At the r2SCAN level, a Zn atom (bonded to 4 O; 2.87 Å from the defect) at interstitial H (charge -1; as H on metal; nearest metals Zn at 1.7 Å, In at 1.9 Å, Zn at 2.9 Å, Zn at 3.3 Å and Zn at 3.4 Å) in amorphous ternary oxide containing indium and zinc in a mole ratio of 1 to 1 (remark: such values missed their lab check; a learned potential made the glass; usually not the lowest form at this charge; includes a lasting rearrangement of the glass) shows a quadrupole coupling C_Q of ⁶⁷Zn of -19.1 MHz and a field-gradient asymmetry η of 0.37.
According to ωB97M-V//r2SCAN+rVV10, the reaction H* + H* → H2(g) (recombinative desorption; both atoms leave one Si atom) with both atoms from the first of two neighbouring top atoms that aren't dimerised (SiH-H and SiH-H) on Si(001)-(2×1)-H surface with the in-plane lattice strained −1.5% from its unstrained value (in-plane supercell area 2.29 nm²) (remark: r2SCAN+rVV10 missed its lab check on barriers; a higher saddle may lie on the way; includes a rearrangement after desorption) has an overall barrier (largest rise from any state to a later one, desorption included) of 2.04 eV.
According to PBEsol on HSE06 geometries, a Hf–Hf defect pair (Hf_Si–Hf_Si) in alpha-quartz O2Si (charge -1, spin 1/2, about C1 symmetry, nucleus: O with 2 Hf at 1.93 to 1.97 Å, 1.97 Å from the atom with the most spin) has an isotropic ¹⁷O hyperfine coupling a of -8.63 MHz, an axial ¹⁷O hyperfine coupling b (A∥ = a + 2b) of -10.1 MHz and a net spin on the atom (in its Voronoi cell) of 0.086 electrons.
At the PBEsol on rescaled r2SCAN geometries level, a freestanding 1.39-nm-thick (111)-oriented thin film of AlTi in No. 123 (6 atomic layers thick, transport along [11-2] at 300 K, indices refer to the four-atom unit cell) (remark: not checked against measurements; a lower magnetic state may have been missed) shows a ballistic conductance per width (Fermi level shifted by -0.2 eV) of 9.14 G₀/nm, a ballistic conductance per width (Fermi level shifted by -0.1 eV) of 9.39 G₀/nm, a ballistic conductance per width (Fermi level shifted by +0.1 eV) of 9.18 G₀/nm and a ballistic conductance per width (Fermi level shifted by +0.2 eV) of 9.01 G₀/nm.
According to r2SCAN, an O atom (bonded to 1 Ga and 2 Zn; 3.14 Å from the defect) at an O vacancy holding one H (charge -1; as H on metal; the missing O was bonded to 4 Zn; nearest metals Zn at 1.9 Å, Zn at 2.0 Å, Zn at 2.1 Å, Zn at 2.2 Å and Zn at 3.4 Å) in amorphous ternary oxide containing gallium and zinc in a mole ratio of 1 to 5 (remark: such values missed their lab check; a learned potential made the glass; it may ionize in a larger cell; metals trap two of the electrons, and in HSE06 such forms are almost never as stable as charge +1) has a quadrupole coupling C_Q of ¹⁷O of 3.55 MHz and a field-gradient asymmetry η of 0.41.
According to BEEF-vdW on rev-vdW-DF2 geometries, an ordered monolayer of the sulfonic acid C18H38O3S (R-SO3H → RSO3* + ½ H2, R = octadecyl) on clean Ir(111) (5.24 molecules/nm², 1 per cell) (remark: this kind of calculation missed its lab check; such changes were mostly too negative) has a change in work function on coating of -3.28 eV.
At the RPBE on rescaled r2SCAN geometries level, a free-standing 1.05 nm diameter [10-10] nanowire of Re in P63/mmc (28 atoms per repeat, 300 K, current along the wire) (remark: not checked against measurements; functionals differ widely on its moments) shows a ballistic conductance of 7.97 G₀, a ballistic conductance per cross-sectional area of 0.704 ×10¹⁵ S/m², a ratio to the bulk's ballistic conductance per area of 0.639 and a ratio to the bulk's conductivity (at the same constant relaxation time) of 0.251.
According to r2SCAN on HSE06 geometries, a B–F defect pair (B_Si–F_i) in zinc blende Si0.5Ge0.5 (an ordered alloy, charge -1, spin 1/2, about C3v symmetry, nucleus: B with 1 F at 1.43 Å and 3 Ge at 2.14 Å, part of the defect, 3.63 Å from the atom with the most spin) (remark: this charge is never the stable one; probably depends on the cell's size; in a test radical the isotropic part was over 25% off the all-electron value) has an isotropic ¹¹B hyperfine coupling a of 3.46 MHz and an axial ¹¹B hyperfine coupling b (A∥ = a + 2b) of 0.90 MHz.
According to r2SCAN, Li on Al's site in α-Al2O3 in R-3c (net spin 0 μB at charge 0 and 1 μB at charge -1) (remark: the spin is unsure; less sure for a partly filled level) has a mass-weighted displacement ΔQ between the charge states (0/-1) of 4.93 amu^½ Å and a largest displacement of an atom between the charge states (0/-1) of 0.84 Å.
According to r2SCAN ΔSCF, an O atom (neighbours Ga at 1.83 Å (which has 4 O), Ga at 1.90 Å (4 O), Zn at 2.00 Å (4 O); 2.4 Å from the defect) at an O vacancy (charge +2; the missing O was bonded to 2 Ga and 1 Zn; nearest metals Ga at 2.3 Å, Zn at 2.4 Å, Ga at 2.6 Å, Ga at 3.5 Å and Ga at 3.6 Å) in amorphous In-Ga-Zn oxide (In:Ga:Zn = 1:4:1) (remark: not checked against measurements; a learned potential made the glass; without the cell's charged background, about 0.2 eV higher per unit of positive charge) has a core-level O 1s binding-energy shift (relative to its element's mean in the defect-free film) of 0.65 eV.
At the r2SCAN+rVV10 with PBEsol's Born charges and ε∞ level, a BaTiO3-based perovskite alloy with 1 La on the Ba sublattice and 1 Ga on the Ti sublattice per 8 formula units (single stress-free SQS, space group R3m, pseudocubic axes a ≤ b ≤ c, single-domain response at 0 K and constant strain) (remark: this method missed its lab check; the cell is polar, so this may be a frozen ferroelectric's response) shows a mean static permittivity of 73.9, a static permittivity along a of 73.9, a static permittivity along b of 73.9 and a static permittivity along c of 73.9.
According to r2SCAN+rVV10, the reaction Si3H8(g) + H* → Si2H5* + SiH4(g) (exchange with a surface group; the molecule's Si atom gives one of its own H atoms to the leaving group, and takes the surface's) at a surface Ge atom on H-covered Ge(001)-2×1 (2.56 nm² cell) (remark: not checked against measurements) has an adsorption energy before reaction (negative if bound) of -0.45 eV, a reaction energy (from the separated reactants to the separated products) of -0.52 eV, a reaction energy (from the separated reactants to the adsorbed products, before desorption) of -0.69 eV and a desorption energy of the gaseous product of 0.18 eV.